First-principles data

hybrid DFT (HSE06) gives an O vacancy with added S near the interface of amorphous HfO2 on amorphous In2O3 (1.0 Å into the amorphous HfO2 from interface 1) (remark: one site in one model; a lower structure may be missing; includes a wider rearrangement of the stack; its depth differs with its charge; not checked against measurements) a passivation reaction energy (negative if exothermic) exchanging atoms with orthorhombic S8 (Fermi level at mid-gap of amorphous In2O3) of -1.11 eV and a passivation reaction energy (negative if exothermic) from H2S, releasing H2 (Fermi level at mid-gap of amorphous In2O3) of -0.69 eV.